According to transition-state theory on optB88-vdW//r2SCAN+rVV10, the reaction N-H* + MoO2Cl2 → N-MoO2Cl* + HCl at a full inhibitor layer of benzoic acid (bound by PhCOOH + NH2* → C7H5O2* + NH3; 4.3 per nm²), less one molecule per cell, on NH2/NH-terminated amorphous Si3N4 (4.3 NH2/nm², 4.3 NH/nm²) (1.16 nm² cell, gas at 10 Pa) (remark: not checked against measurements; an unconfirmed saddle; its edge-sharing tetrahedra may be unusually reactive; one patch of a glass that a learned potential made; the slab has a lower form; with estimated vibrations) has a lg(r_net / s⁻¹) per site, competing pathways excluded, T = 250 °C of -4.7, a lg(r_net / s⁻¹) per site, competing pathways excluded, T = 400 °C of -3.8 and a lg(r_net / s⁻¹) per site, competing pathways excluded, T = 550 °C of -3.2.
According to r2SCAN+rVV10//rev-vdW-DF2, the reaction CH3NC* → CH2NC* + H* on Si-terminated MnP-type RhSi(011) (axes b < a < c) (remark: not checked against measurements) has a reaction energy at infinite separation of the adsorbed species of 0.04 eV.
According to transition-state theory on rev-vdW-DF2//r2SCAN+rVV10, the reaction [CH2O]* + Mo(NtBu)2(NMe2)2 → NMe2* + [CH2O]Mo(NtBu)2(NMe2)* (Mo(NtBu)2(NMe2)2 = bis(tert-butylimido)bis(dimethylamido)molybdenum) at a full inhibitor layer of trimethoxy(propyl)silane (bound by Si(nPr)(OMe)3 → SiC5H13O2* + CH2O* + ½ H2; 2.0 per nm²) on W(110) (clean surface) (1.48 nm² cell, gas at 10 Pa) (remark: not checked against measurements; an unconfirmed saddle; with estimated vibrations) has an Arrhenius activation energy of the reaction from the adsorbed state at 250 °C of 2.60 eV, a log10 of the surface reaction rate constant relative to the adsorbed state, k in s⁻¹, T = 250 °C of -15.8, a log10 of the rate constant of the reverse reaction in s⁻¹ at 250 °C of 6.8 and a log10(r_fwd / s⁻¹) per site at 250 °C, reverse reaction neglected of -25.2.
At the PBE0-D3(BJ)//ωB97X-D3(BJ) level, dissociative electron capture by LaBr yielding La⁻ + Br in the gas phase (remark: not checked against measurements; includes a large, rough spin-orbit shift; a ground state's spin is unsure; an atom's spin-orbit lowering may be too small) shows a thermochemical threshold E_th(0 K) of 4.05 eV.
At the HSE06 on r2SCAN geometries level, the 48 In atoms in amorphous indium gallium zinc oxide with an atomic ratio of In:Ga:Zn = 4:1:1 (defect-free, quenched sample 2) (remark: such values missed their lab check, which had only other elements; a learned potential made the glass) shows an average absolute nuclear quadrupole coupling constant C_Q of ¹¹⁵In across all sites of 205 MHz, a mean abs(C_Q) of ¹¹⁵In (24 sites, In–O CN = 5) of 211 MHz and a mean abs(C_Q) of ¹¹⁵In (23 sites, In–O CN = 6) of 202 MHz.
According to HISS, Zr-site Rh (Rh_Zr) in monoclinic zirconia (net spin 0 μB at charge -1 and 1 μB at charge -2) (remark: one charge is never the lowest (negative U); this method missed its lab check) has a transition level ε(-/2-) measured from the VBM of 4.49 eV and a transition level ε(-/2-) measured down from the CBM of 1.64 eV.
According to transition-state theory on ωB97M-V//r2SCAN+rVV10, the reaction C5H13O3Si* + H2 → C5H14O3Si + H* at a full inhibitor layer of trimethoxy(propyl)silane (bound by Si(nPr)(OMe)3 + H* → SiC5H13O2* + CH4O; 2.0 per nm²) on amorphous TiO2 with 4.1 OH per nm² (1.46 nm² cell, gas at 10 Pa) (remark: r2SCAN+rVV10 missed its lab check on layers' densities and losses; one patch of a glass that a learned potential made; with estimated vibrations) has an Arrhenius activation energy of the reaction from the adsorbed state at 250 °C of 1.98 eV, a log10 of the surface reaction rate constant relative to the adsorbed state, k in s⁻¹, T = 250 °C of -7.8, a log10 of the rate constant of the reverse reaction in s⁻¹ at 250 °C of 11.6, an Arrhenius activation energy for desorption of the gaseous product at 250 °C of 0.98 eV, a 250 °C desorption rate constant of the gaseous product, as log10(k/s⁻¹) of 12.3 and a decadic logarithm of the reaction probability per incident molecule at 250 °C of -21.7.
According to HSE06 on r2SCAN geometries, an O atom (bonded to 1 In and 2 Ga at 1.87 to 2.23 Å) in amorphous InGaZnO4 of low density (5.24 g/cm³) (defect-free, quenched sample 1) (remark: such values missed their lab check; a learned potential made the glass) has a ¹⁷O quadrupole coupling C_Q (eQV_zz/h) of 5.72 MHz.
According to rev-vdW-DF2, RhO(Me-amd) on Rh(111) (Me-amd: N,N'-dimethylacetamidinate) has an intra-adsorbate C–C bond length of 1.52 Å and a rhodium–oxygen bond length in the adsorbate of 1.97 Å.
According to r2SCAN-D4//rev-vdW-DF2, gaseous Zn2(S2CNEt2)2(Et)2 in the saturated vapor over solid Zn2(S2CNEt2)2(Et)2 (molecular crystal, space group P21/c, 2 formula units per primitive cell) (remark: the same calculation in rev-vdW-DF2 missed its lab check on differences between like compounds; melting and decomposition are ignored; this method overstates metal-organics' vapor pressures, on average over tenfold) has an amount fraction at the temperature at which the equilibrium vapour pressure is 1 Torr of 0.00056.
According to r2SCAN, D022 TaPd3 (I4/mmm) (remark: not checked against measurements) has a Fermi surface area (both spin channels included) of 20.4 Å⁻², an average carrier speed at the Fermi level of 6.35 ×10⁵ m/s and a density of states at the Fermi level of 0.330 states/(eV atom).
At the CCSD(T)//ωB97X-D3(BJ) level, gas-phase TiCl2Br2 fragmenting into TiClBr2 and atomic chlorine (remark: not checked against measurements; some of this molecule's thresholds have a large triples correction) shows a BDE at 0 K of 3.99 eV.
According to LAK ΔSCF on r2SCAN geometries, an In atom (with a share of the trapped electrons; neighbours O at 2.11, 2.24, 2.26 and 2.44 Å; nearest metal Zn at 2.74 Å; 1.89 Å from the defect) at an O vacancy (charge 0; the missing O was bonded to 1 In and 3 Zn; nearest metals Zn at 1.7 Å, In at 1.9 Å, Zn at 2.1 Å, Zn at 2.4 Å and Zn at 3.2 Å) in non-crystalline In-Zn oxide of metal composition In:Zn = 1:3 (remark: not checked against measurements; a learned potential made the glass; it may ionize in a larger cell) has an In 3d core-level binding energy shift relative to the In average in the defect-free film of -0.50 eV.
At the LC-ωPBE-D3(BJ)/SMD//B3LYP-D4 with no outer waters level, the complexation equilibrium [Cu(H2O)6]²⁺ + C6H4NO2⁻ ⇌ [Cu(C6H4NO2)(H2O)4]⁺ + 2 H2O in water (ligand, in any protonation state: picolinate) (remark: the same calculation in ωB97M-V/SMD missed its lab check; the method's mean absolute error on like measurements is 8.8 log units) shows a log10 of the stability constant at 25 °C of 19.3.
According to transition-state theory with Eckart tunneling on ωB97M-V//ωB97X-D3(BJ), the gas-phase reaction Hf(CH3O)(MeCp)2(CH3) + cyclo[NHSiH2NHSiH2] → Hf(cyclo[NSiH2NHSiH2])(CH3O)(MeCp)2 + CH4 (second reactant: a molecular model of a silazane ring of two Si; surface modeled: silicon nitride) (remark: not checked against measurements; a structure keeps a stray imaginary mode) has a log₁₀[k_∞(100 °C)/(cm³ molec⁻¹ s⁻¹)] of -25.3, a log₁₀[k_∞(200 °C)/(cm³ molec⁻¹ s⁻¹)] of -23.5, a log₁₀[k_∞(300 °C)/(cm³ molec⁻¹ s⁻¹)] of -22.3 and a log₁₀[k_∞(400 °C)/(cm³ molec⁻¹ s⁻¹)] of -21.4.
At the r2SCAN on PBEsol geometries level, randomly distributed H interstitials in scandium trialuminide (Al3Sc) (Pm-3m) (5.8 per 100 lattice sites, begun on the site that a DFT search chose) (remark: the interstitials may not be on their most stable site) shows a density of states at the Fermi level of 0.30 states/(eV atom).